Calculated properties

Crystal; Symmetry; Case; Functional; Remark; Result; observed
Co2P2O7; P21/c; neutral O vacancy (site 3 of 4), 44-atom cell; r²SCAN+rVV10; not the ground state; "cell spin magnetic moment 24 Bohr magnetons; largest on-site spin moment 2.676 Bohr magnetons"; -
tetragonal LuTaO4 (lutetium tantalate); I41/a; -; r2SCAN; doubtful; average electron effective mass 2.05 mₑ; -
Ga5AlAsSb5; P3m1; neutral Ga vacancy (site 2 of 5), 36-atom cell, from the pure elements; r2SCAN; doubtful; formation enthalpy 2.29 eV; -
rocksalt indium nitride; Fm-3m; -; GW (G0W0@r²SCAN); -; "calculated widest DOS gap near the Fermi level EF 0.551 eV; calculated energy of the lowest unoccupied state relative to the highest occupied state 0.551 eV"; InN (phase not stated): band gap = 0.7 eV (298 K, low doping, approximate)
cubic RuTa3; Fm-3m; -; vdW-DF3-opt1; -; density of states N(E) averaged over approximately EF ± 0.4 eV 0.653 states/eV per atom; -
(100) tetragonal CoIr2Ru surface; I4/mmm; film 7.5 angstroms in thickness; PBEsol+DMFT; -; "largest long-lived d-shell local moment in the paramagnetic state 0.881 Bohr magnetons; largest instantaneous d-shell magnetic moment 1.687 Bohr magnetons; mass enhancement m*/m 1.472"; -
post-perovskite magnesium metagermanate; -; substitutional In on the Ge site, 16.7% In doping; HSE12s; -; "cell spin magnetic moment 1 Bohr magnetons; largest on-site spin moment 0.242 Bohr magnetons"; -
Ti2WMn3; P4/mmm; -; r2SCAN; doubtful: the average over energy may be far from the value at the Fermi level itself, and can even change the other way; density of states N(E) averaged over approximately EF ± 0.4 eV 0.524 states/eV per atom; -